{"compound": "RhAgZn2", "space_group": "#123", "method": "r²SCAN", "mean Bader charge (Rh) [e]": -0.58, "mean Bader charge (Ag) [e]": -0.21, "mean Bader charge (Zn) [e]": 0.39}
{"compound": "KTl2UCl8", "space_group": "P2/m", "method": "r2SCAN+rVV10", "mean Bader charge (K) [e]": 0.88, "mean Bader charge (Tl) [e]": 0.75, "mean Bader charge (U) [e]": 2.49, "mean Bader charge (Cl) [e]": -0.61}
{"compound": "Na4Sc3VSe8", "space_group": "#166", "method": "r²SCAN", "mean Bader charge (Na) [e]": 0.86, "mean Bader charge (Sc) [e]": 1.82, "mean Bader charge (V) [e]": 1.47, "mean Bader charge (Se) [e]": -1.29}
{"compound": "Ba2Mg4Zn3Al", "space_group": "#115", "method": "r²SCAN", "mean Bader charge (Ba) [e]": 1.16, "mean Bader charge (Mg) [e]": 1.21, "mean Bader charge (Zn) [e]": -1.83, "mean Bader charge (Al) [e]": -1.68}
{"compound": "MnMoTeO6", "space_group": "#18", "method": "r2SCAN+U+rVV10", "mean Bader charge (Mn) [e]": 1.59, "mean Bader charge (Mo) [e]": 2.75, "mean Bader charge (Te) [e]": 2.47, "mean Bader charge (O) [e]": -1.14}
{"compound": "Ag4Cu3F10", "space_group": "#71", "method": "r2SCAN+U", "mean Bader charge (Ag) [e]": 0.81, "mean Bader charge (Cu) [e]": 1.45, "mean Bader charge (F) [e]": -0.76}
{"compound": "Y4PtAuSe2", "space_group": "#10", "method": "r2SCAN+rVV10", "mean Bader charge (Y) [e]": 1.79, "mean Bader charge (Pt) [e]": -2.22, "mean Bader charge (Au) [e]": -1.94, "mean Bader charge (Se) [e]": -1.51}
{"compound": "TlAuPuSe3", "space_group": "#63", "method": "r2SCAN+rVV10", "mean Bader charge (Tl) [e]": 0.61, "mean Bader charge (Au) [e]": -0.14, "mean Bader charge (Pu) [e]": 1.78, "mean Bader charge (Se) [e]": -0.75}
{"compound": "Cu4NiGe2S7", "space_group": "#5", "method": "r²SCAN", "mean Bader charge (Cu) [e]": 0.56, "mean Bader charge (Ni) [e]": 0.73, "mean Bader charge (Ge) [e]": 1.32, "mean Bader charge (S) [e]": -0.80}
{"compound": "BaSm2Se4", "space_group": "Pnma", "method": "r2SCAN+rVV10", "mean Bader charge (Ba) [e]": 1.46, "mean Bader charge (Sm) [e]": 1.89, "mean Bader charge (Se) [e]": -1.31}
{"compound": "K2Bi8S13", "space_group": "#12", "method": "r2SCAN+rVV10", "mean Bader charge (K) [e]": 0.83, "mean Bader charge (Bi) [e]": 1.35, "mean Bader charge (S) [e]": -0.96}
{"compound": "La3PtIn", "space_group": "P21/m", "method": "r²SCAN", "mean Bader charge (La) [e]": 1.06, "mean Bader charge (Pt) [e]": -2.02, "mean Bader charge (In) [e]": -1.17}
{"compound": "YPd6Si4", "space_group": "#187", "method": "r²SCAN", "mean Bader charge (Y) [e]": 1.77, "mean Bader charge (Pd) [e]": -0.61, "mean Bader charge (Si) [e]": 0.47}
{"compound": "antiperovskite Sc3InN", "method": "r²SCAN", "mean Bader charge (Sc) [e]": 1.48, "mean Bader charge (In) [e]": -2.35, "mean Bader charge (N) [e]": -2.08}
{"compound": "La2CoB10", "space_group": "#55", "method": "r²SCAN", "mean Bader charge (La) [e]": 1.73, "mean Bader charge (Co) [e]": 0.08, "mean Bader charge (B) [e]": -0.35}
{"compound": "NaAg2SbS4", "space_group": "#121", "method": "r2SCAN+rVV10", "mean Bader charge (Na) [e]": 0.87, "mean Bader charge (Ag) [e]": 0.43, "mean Bader charge (Sb) [e]": 1.65, "mean Bader charge (S) [e]": -0.84}
{"compound": "Fe3RuIr12", "space_group": "P4/mmm", "method": "r²SCAN", "mean Bader charge (Fe) [e]": 0.91, "mean Bader charge (Ru) [e]": 0.42, "mean Bader charge (Ir) [e]": -0.26}
{"compound": "Cd4CrPaO8", "space_group": "#160", "method": "r2SCAN+U", "mean Bader charge (Cd) [e]": 1.27, "mean Bader charge (Cr) [e]": 1.87, "mean Bader charge (Pa) [e]": 2.93, "mean Bader charge (O) [e]": -1.23}
{"compound": "Ba2SmCu3O7 (samarium barium copper oxide)", "space_group": "#47", "method": "r²SCAN", "mean Bader charge (Ba) [e]": 1.56, "mean Bader charge (Sm) [e]": 2.19, "mean Bader charge (Cu) [e]": 1.11, "mean Bader charge (O) [e]": -1.23}
{"compound": "Ti6MoCo5", "space_group": "#71", "method": "r²SCAN", "mean Bader charge (Ti) [e]": 1.28, "mean Bader charge (Mo) [e]": -1.20, "mean Bader charge (Co) [e]": -1.30}
{"compound": "Cs2RbIrO6", "space_group": "Fm-3m", "method": "r²SCAN", "mean Bader charge (Cs) [e]": 0.91, "mean Bader charge (Rb) [e]": 0.87, "mean Bader charge (Ir) [e]": 2.76, "mean Bader charge (O) [e]": -0.91}
{"compound": "CaNi2Ge2", "space_group": "#139", "method": "r²SCAN", "mean Bader charge (Ca) [e]": 1.41, "mean Bader charge (Ni) [e]": -0.30, "mean Bader charge (Ge) [e]": -0.41}
{"compound": "Au4Zn5", "space_group": "#139", "method": "r²SCAN", "mean Bader charge (Au) [e]": -0.55, "mean Bader charge (Zn) [e]": 0.44}
{"compound": "CaAuBi2", "space_group": "#139", "method": "r2SCAN+rVV10", "mean Bader charge (Ca) [e]": 1.38, "mean Bader charge (Au) [e]": -0.77, "mean Bader charge (Bi) [e]": -0.31}